crystal & method & activation barrier from the adsorbed reactant [eV] \\
\hline
dissociation of adsorbed CHOH into adsorbed HCO and H on Ru(10$\bar{1}$1) & RPBE//rev-vdW-DF2 & 0.76 \\